When TiCoIrGa [F4̄3m] is calculated with r²SCAN, the shear modulus G is 88.5 GPa, the E is 233 GPa, the Poisson ratio is 0.32, the crystallographic density Dx is 11.3 g cm⁻³, the incompressibility K is 211 GPa and the universal anisotropy index (5G_V/GR + KV/KR − 6) is 0.83.